DFT results

pristine (0001) facet of α-phase Al2O3, Cl atom (bonded to Si, and to Al of the surface) of intact adsorbed SiHCl3, 0.73 nm⁻² coverage by PBEsol ΔSCF on r²SCAN+rVV10 geometries (remark: not checked against measurements; at best metastable, as a reacted form is lower; a bond of the surface opens) => chemical shift ΔEb of the chlorine 2p3/2 binding energy relative to chlorine bonded to silicon in SiHCl3 vapour -1.65 eV
β-Si3N4(0001) with 6.0 NH2 and 6.0 NH per nm², Cl atom (in ClHSi; bonded to Si; accepting 2 H bonds from N) of the adsorbed product of the step N-H* + N-SiHCl2* → (N)2SiHCl* + HCl (earlier: SiHCl3 binds at N-H and loses Cl as HCl), coverage 0.67 per nm² by PBEsol ΔSCF on r²SCAN+rVV10 geometries (remark: not checked against measurements; the product may have lower forms) => chemical shift ΔEb of the chlorine 2p3/2 binding energy relative to chlorine bonded to silicon in SiHCl3 vapour -3.15 eV
Si(100)-(2×1):Cl with Cl–Si–Si–Cl dimers, Cl atom (bonded to Si of the surface; Cl-surface Si 2.08 Å) of reacted Cl2 (split into 2 × Cl (on Si)), 0.85 nm⁻² coverage by HSE06 ΔSCF on r²SCAN+rVV10 geometries (remark: not checked against measurements; other products may be lower) => Cl 2p3/2 core-level shift with respect to Cl bound to another Cl in gaseous Cl2 -3.46 eV
adsorbate-free cubic-phase TaN(100) with structural distortion, Cl atom (bonded to Si, and to Ta of the surface) of intact adsorbed SiMe3Cl, 0.65 nm⁻² coverage by r²SCAN ΔSCF on r²SCAN+rVV10 geometries (remark: not checked against measurements; the thin slab distorts; the surface is metastable, as it has a lower form; the slab is probably too thin, so it may be 0.4 eV off; at best metastable, as a reacted form is lower; the hole is probably overscreened in this small cell) => core-level Cl 2p3/2 binding-energy shift (relative to Cl bonded to Si in gaseous SiMe3Cl, after adding the adsorbate-free surface's work function) -0.69 eV, final-state (screening) part of the Cl 2p3/2 shift (relative to Cl bonded to Si in gaseous SiMe3Cl, after adding the adsorbate-free surface's work function) -2.21 eV
clean NiAl(110) slab, Cl atom (bonded to Si; one of 2 alike) of intact adsorbed SiH2Cl2, 1.08 nm⁻² coverage by PBEsol ΔSCF on r²SCAN+rVV10 geometries (remark: not checked against measurements; partly dissociated, with a bond stretched by over 18%) => chemical shift of the chlorine 2p3/2 binding energy relative to chlorine bonded to silicon in SiH2Cl2 vapour, corrected by adding the work function of the adsorbate-free surface -2.44 eV
bare Rh(111), Cl atom (bonded to 3 Rh of the surface; one of 4 alike) of reacted GeCl4 (split into Ge (on Rh) and 4 × Cl (on Rh)), coverage 1.01 per nm² by PBEsol ΔSCF on r²SCAN+rVV10 geometries (remark: not checked against measurements; other products may be lower) => chemical shift of the chlorine 2p3/2 binding energy relative to chlorine bonded to germanium in GeCl4 vapour, corrected by adding the work function of the adsorbate-free surface -2.49 eV
bare TiSi2 (001) substrate (C54 phase), Cl atom (bonded to 2 Ti of the surface) of adsorbed atomic Cl, 0.64 nm⁻² coverage by PBEsol ΔSCF on r²SCAN+rVV10 geometries (remark: not checked against measurements; the thin slab distorts; the surface is metastable, as it has a lower form; includes a rearrangement of the slab; a bond of the surface opens) => chemical shift of the chlorine 2p3/2 binding energy relative to chlorine bonded to hydrogen in HCl vapour, corrected by adding the work function of the adsorbate-free surface -4.75 eV
clean Mo(110) surface, Cl atom (bonded to 3 Mo of the surface; one of 4 alike) of reacted WCl5 (split into ClW (on Mo) and 4 × Cl (on Mo)), 0.89 nm⁻² coverage by PBEsol ΔSCF on r²SCAN+rVV10 geometries (remark: not checked against measurements; other products may be lower) => chemical shift of the chlorine 2p3/2 binding energy relative to chlorine bonded to hydrogen in HCl vapour, corrected by adding the work function of the adsorbate-free surface -3.20 eV
bare NiSi(010), in the setting Pnma, whose b is the shortest axis, Cl atom (bonded to Si of the surface; one of 2 alike) of reacted Cl2 (split into 2 × Cl (on Si)), coverage 0.89 per nm² by r²SCAN ΔSCF on r²SCAN+rVV10 geometries (remark: not checked against measurements; the thin slab distorts; the surface is metastable, as it has a lower form; other products may be lower) => shift in the chlorine 2p3/2 binding energy with respect to chlorine bonded to chlorine in gaseous Cl2, once the adsorbate-free surface's work function is added -4.59 eV, initial-state part of the Cl 2p3/2 XPS chemical shift relative to chlorine bonded to one neighboring chlorine in Cl2 vapor (work function of the surface before adsorption added) -1.50 eV, final-state part of ΔBE(Cl 2p3/2) vs. Cl bonded to Cl in Cl2(g) (work function Φ of the adsorbate-free surface added) -3.09 eV
clean Ru(0001) surface, Cl atom (bonded to Nb) of intact adsorbed NbCl5, 0.99 nm⁻² coverage by PBEsol ΔSCF on r²SCAN+rVV10 geometries (remark: not checked against measurements; a charge-transfer final state, so the main line may lie higher) => Cl 2p3/2 BE shift (adsorbate-free surface's work function added, ref. Nb-bound Cl in NbCl5 gas, 2.27 Å from its non-H neighbor) -3.36 eV
dried amorphous SiO2, with strained, exposed Si and 1.4 free OH per nm², Cl atom (bonded to Si of the surface) of reacted ZrCl4 (split into Cl3Zr (on O) and Cl (on Si)), coverage 0.69 per nm² by HSE06 ΔSCF on r²SCAN+rVV10 geometries (remark: not checked against measurements; one small patch, and a learned potential made the glass; the surface is metastable, as it has a lower form; other products may be lower) => chemical shift ΔEb of the chlorine 2p3/2 binding energy relative to chlorine bonded to zirconium in ZrCl4 vapour -0.01 eV
fully oxygen-covered TiN(111), with the O adatoms extending the N sublattice and a third of them carrying H, Cl atom (bonded to Mo; accepting an H bond from O; one of 3 alike) of intact adsorbed MoCl5, 1.08 nm⁻² coverage by RPBE ΔSCF on r²SCAN+rVV10 geometries (remark: not checked against measurements; an idealized termination; may be in another magnetic state; a bond of the surface opens) => chemical shift of the chlorine 2p3/2 binding energy relative to chlorine bonded to hydrogen in HCl vapour, corrected by adding the work function of the adsorbate-free surface -6.54 eV
clean (-111)-oriented monoclinic HfO2 surface, Cl atom (bonded to Zr, and to Hf of the surface; one of 2 alike) of intact adsorbed ZrCl4, 0.76 nm⁻² coverage by HSE06 ΔSCF on r²SCAN+rVV10 geometries (remark: not checked against measurements; partly dissociated, with a bond stretched by over 18%) => chemical shift ΔEb of the chlorine 2p3/2 binding energy relative to chlorine bonded to zirconium in ZrCl4 vapour -2.23 eV
clean W(110) surface, Cl atom (in Cl2Mo; bonded to Mo, and to W of the surface; one of 2 alike) of reacted MoOCl4 (split into Cl2Mo (on W), O (on W) and 2 × Cl (on W)), 0.88 nm⁻² coverage by r²SCAN ΔSCF on r²SCAN+rVV10 geometries (remark: not checked against measurements; other products may be lower) => chemical shift of the chlorine 2p3/2 binding energy relative to chlorine bonded to molybdenum in MoOCl4 vapour, corrected by adding the work function of the adsorbate-free surface -1.91 eV, Cl 2p3/2 CLS in the initial-state approximation, relative to Cl bonded to Mo in gas-phase MoOCl4, after addition of the adsorbate-free slab's work function 0.27 eV, Cl 2p3/2 core-level shift minus its initial-state part, both relative to Cl bonded to Mo in gas-phase MoOCl4 and with the adsorbate-free surface work function added -2.18 eV
clean amorphous InGaZnO4, Cl atom (bonded to Si, and to In of the surface) of intact adsorbed Si2Cl6, 0.86 nm⁻² coverage by HSE06 ΔSCF on r²SCAN+rVV10 geometries (remark: not checked against measurements; one small patch, and a learned potential made the glass; at best metastable, as a reacted form is lower) => chemical shift ΔEb of the chlorine 2p3/2 binding energy relative to chlorine bonded to silicon in Si2Cl6 vapour -0.60 eV
fluorinated wurtzite ZnO(10-10), with 11.9 F per nm², Cl atom (in Cl3Hf; bonded to Hf) of reacted HfCl4 (split into Cl3Hf (on F, O and Zn) and Cl (on Zn)), 0.75 nm⁻² coverage by r²SCAN ΔSCF on r²SCAN+rVV10 geometries (remark: not checked against measurements; the surface is metastable, as it has a lower form; other products may be lower) => chemical shift ΔEb of the chlorine 2p3/2 binding energy relative to chlorine bonded to hafnium in HfCl4 vapour -1.02 eV, Cl 2p3/2 initial-state shift vs. Hf-bound Cl in HfCl4(g) 0.00 eV, final-state contribution to the Cl 2p3/2 core-level shift relative to Cl bonded to Hf in gas-phase HfCl4 -1.02 eV
bare RuAl(110), Cl atom (bonded to Al and 2 Ru of the surface; one of 2 alike) of reacted InCl3 (split into ClIn (on Ru) and 2 × Cl (on Al and Ru)), coverage 1.00 per nm² by PBEsol ΔSCF on r²SCAN+rVV10 geometries (remark: not checked against measurements; other products may be lower) => chemical shift of the chlorine 2p3/2 binding energy relative to chlorine bonded to indium in InCl3 vapour, corrected by adding the work function of the adsorbate-free surface -2.23 eV
clean Co(0001) surface, Cl atom (bonded to Si, and to Co of the surface) of intact adsorbed SiMe3Cl, 1.19 nm⁻² coverage by r²SCAN ΔSCF on r²SCAN+rVV10 geometries (remark: not checked against measurements; at best metastable, as a reacted form is lower) => core-level Cl 2p3/2 binding-energy shift (relative to Cl bonded to Si in gaseous SiMe3Cl, after adding the adsorbate-free surface's work function) -0.69 eV, initial-state part of the Cl 2p3/2 shift (relative to Cl bonded to Si in gaseous SiMe3Cl, after adding the adsorbate-free surface's work function) 1.75 eV, final-state (screening) part of the Cl 2p3/2 shift (relative to Cl bonded to Si in gaseous SiMe3Cl, after adding the adsorbate-free surface's work function) -2.44 eV
clean Cu(111) surface, Cl atom (in CH3Cl2Si; bonded to Si) of reacted SiMeCl3 (split into CH3Cl2Si (on Cu) and Cl (on Cu)), 1.14 nm⁻² coverage by PBEsol ΔSCF on r²SCAN+rVV10 geometries (remark: not checked against measurements; other products may be lower) => core-level Cl 2p3/2 binding-energy shift (relative to Cl bonded to Si in gaseous SiMeCl3, after adding the adsorbate-free surface's work function) -2.48 eV
bare Ir(111), Cl atom (bonded to B, and to Ir of the surface; one of 2 alike) of intact adsorbed BCl3, coverage 0.98 per nm² by r²SCAN ΔSCF on r²SCAN+rVV10 geometries (remark: not checked against measurements; at best metastable, as a reacted form is lower) => chemical shift of the chlorine 2p3/2 binding energy relative to chlorine bonded to boron in BCl3 vapour, corrected by adding the work function of the adsorbate-free surface -2.66 eV, Cl 2p3/2 CLS in the initial-state approximation, relative to Cl bonded to B in gas-phase BCl3, after addition of the adsorbate-free slab's work function 0.63 eV, Cl 2p3/2 core-level shift minus its initial-state part, both relative to Cl bonded to B in gas-phase BCl3 and with the adsorbate-free surface work function added -3.29 eV